Formula & Case & Functional & Remark & Oxygen-17 quadrupolar coupling C_Q [MHz] \\
\hline
a-InGaZnO$_4$ & O atom (bonded to 1 In and 2 Ga; 3.64 Å from the defect) at an O vacancy (charge +2; the missing O was bonded to 1 In, 2 Ga and 1 Zn; nearest metals Ga at 2.3 Å, In at 2.4 Å, Ga at 2.5 Å, Ga at 2.8 Å and Zn at 2.9 Å) & LAK on r2SCAN geometries & such values missed their lab check; a learned potential made the glass & 4.77 \\